bare α-quartz SiO2(0001), closed by siloxane bridges, etch step (*O)3SiF + HF(g) → (*O)2SiF2 + *OH (HF breaking the Si-O back bond; once the site has reacted with 1 HF), 1.44 nm² cell by r²SCAN+rVV10 (remark: charges from the smooth valence density) => net charge of the gas-derived atoms at the transition state from Bader analysis -0.09 e, summed Bader partial charge of the atoms supplied by the gas (after reaction, before product desorption) -0.17 e
Si–O bond cleavage in SiF₃-OSi(OH)₃ (a cluster model of SiO₂) by HF in aqueous solution, 1 M etchant, 6 more waters treated explicitly, associative channel by r²SCAN-D4/SMD//B3LYP-D4 (remark: this method missed its lab check) => Gibbs free energy of the third intermediate (adduct) relative to the separated reactants at 25 °C -20.0 kJ/mol, Gibbs free energy of TS4 (Si–O cleavage and H transfer) relative to the separated reactants at 25 °C 4.7 kJ/mol, relative free energy of the product complex (PC) at 25 °C, with the sum of the isolated reactants set to zero -7.7 kJ/mol
wurtzite AlN (P63mc), interstitial N next to interstitial N, charge 0, C1 symmetry, local vibrational mode: the highest of 3, mainly a stretch of N-N by PBEsol at r²SCAN's lattice => ω_harm 1493 cm⁻¹
gaseous Rh(OH)3 by r²SCAN-D4//ωB97X-D3(BJ) => singlet–triplet gap (E_T − E_S) 35.2 kJ/mol
the aqueous oxidation of the Ge-Ge bond of GeH2(GeH3)-GeH3 (a cluster model of germanium) by HO2⁻, 6 further explicit waters, etchant at 1 mol/L, one-step oxidation by ωB97M-V/SMD//B3LYP-D4 (remark: this method missed its lab check; probably too high, as this functional overestimates saddles with a long O-O bond) => electronic energy of the transition state relative to the separated reactants (2 Ge-O bonds form, Ge-Ge breaks and O-O breaks) 69.9 kJ/mol
polar orthorhombic (Pca21) Hf0.5Zr0.5O2 with Gd on 12.5% of the cation sites and F on 6.25% of the anion sites, stress-free, one quasi-random Hf14Zr14Gd4O60F4 cell, uniform polarization reversal with the polar and spacer layers swapping roles by HSE06 on r²SCAN+rVV10 geometries (remark: not checked against measurements) => activation barrier for ferroelectric switching 74.4 meV per formula unit
a-InGaZnO₄ surface at a coverage of 6.9 OH/nm², band of the bend of NH bonded to C and Si (mixed with the antisymmetric deformation of CH3 bonded to C; the higher in wavenumber of 2 such; one mode per cell) at the reacting site before the step O-H* + O-SiH2(NHtBu)* → (O)2SiH2* + tBuNH2 (earlier: SiH2(NHtBu)2 binds at O-H and loses NHtBu as tBuNH2), A_cell = 1.2 nm² by r²SCAN+rVV10 (remark: one small patch, and a learned potential made the glass) => band composition (share of the assigned motion) 52 %
amorphous TaC with one Ta atom replaced by Bi, site-averaged by r²SCAN (remark: not checked against measurements; a learned potential made the glass) => E_sub (vs. bulk Bi and bulk Ta) 5.17 eV
anatase TiO₂ (I41/amd) containing 1.8×10²¹ cm⁻³ substitutional Ce on Ti sites (6.25% site fraction), neutral dopants in a periodic supercell, undoped r2SCAN lattice parameters, without SOC by r²SCAN (remark: not checked against measurements) => dopant scattering strength for electrons 0.12 eV from the band edge at scattering vector 0.66 Å⁻¹, as rms matrix element times cell volume 61 eV Å³
monoclinic Ga₂O₃, (Ti_Ga + V_O) complex, Ga site with 6 O neighbours at a mean 2.00 Å and O site with 4 Ga neighbours at a mean 2.01 Å, magnetic moment 0 μ_B at q = +3 and 1 μ_B at q = +2 by HSE06 + one-dimensional multiphonon theory (remark: one charge is never the lowest (negative U); the pair isn't bound at some charges; from an extrapolated curve; other routes probably dominate; such values missed their lab check badly, and real capture can be far faster) => direct multiphonon electron capture cross-section at 300 K, charge state +3 4e-17 cm², direct multiphonon electron capture cross-section at 150 K, charge state +3 7.9e-17 cm², direct multiphonon electron capture cross-section at 450 K, charge state +3 2.7e-17 cm², electron capture coefficient C_n at 300 K by direct multiphonon capture, initial charge state +3 9.1e-10 cm³/s, E_a of the electron capture cross section around 300 K, defect initially in charge state +3 -0.03 eV
wurtzite Al0.75Sc0.25N with Zr on 6.25% of the cation sites and compensating vacancies on 2.08% of the cation sites, (0001) film at -2% biaxial strain, one quasi-random Al32Sc12Zr3N48 cell, lowest unconstrained path found for polarization reversal in 48 formula units by HSE06 on r²SCAN+rVV10 geometries (remark: not checked against measurements) => activation barrier for ferroelectric switching 66.1 meV per formula unit
amorphous-phase Y₂Si₂O₇, one Kr atom, deepest energy well in a single cell, centered 2.58 Å from the closest atom of the undisturbed matrix, with a closest contact of 2.79 Å between Kr and O by r²SCAN on r²SCAN+rVV10 geometries (remark: not checked against measurements; a learned potential made the glass) => ΔE_sol (free gas → dissolved state, negative if exothermic) 0.95 eV